Computed values

| crystal | symmetry | case | method | remark | density of electronic states g(E) within roughly 0.4 eV on either side of the Fermi level [states/eV per atom] |
|---|---|---|---|---|---|
| Pt3Pd7 | P-1 | - | r2SCAN+SOC | - | 1.494 |
| Ti2Co3Ir | R-3m | - | DFT (PBEsol) | - | 1.409 |
| ZrPtSi | P6_3mc | Fe incorporated on the Pt sublattice (FePt), 1 in 12 | HISS | - | 0.175 |
| delafossite PdCoO2 | R-3m | Pt incorporated on the Pd sublattice (PtPd), 14.3% Pt | DFT (PBEsol) | - | 0.308 |
| Ni2InSn | Pmm2 | Ag substituting for Ni (site 1 of 4), 1 in 12 | MGGAC | doubtful: the average over energy may be far from the value at the Fermi level itself, and can even change the other way | 0.473 |
| TiPdGe | P31m | Si incorporated on the Pd sublattice (SiPd), 1 in 9 | HSEsol | - | 0.446 |
| Ag2ZnGeSe3Te | Amm2 | - | SCAN+rVV10 | - | 0.250 |
| Ag6Sn5 | C2/m | - | r2SCAN+SOC | - | 0.341 |
| Zr2Zn3 | P4/mbm | - | HSE06 hybrid DFT | - | 0.301 |
| Y2IrPd3Ga4 | P-4m2 | Ag incorporated on the Ir sublattice (AgIr), 1 in 4 | r2SCAN+SOC | - | 0.520 |
| CoIn6 | P4/mmm | - | r2SCAN+SOC | - | 0.573 |
| Ti6C3N2 | C2/m | - | SOGGA | - | 0.341 |
| 1T-PtSe2 | P-3m1 | - | rev-vdW-DF2 | - | 0.305 |
| Mg3Al | Fmmm | - | r2SCAN meta-GGA | - | 0.375 |
| BaMgPt2Zn | I-4m2 | neutral Zn monovacancy (VZn), 25-atom cell | EV93 | - | 0.346 |
| Ti2Pt3Cu3 | R32 | - | r2SCAN meta-GGA | - | 0.383 |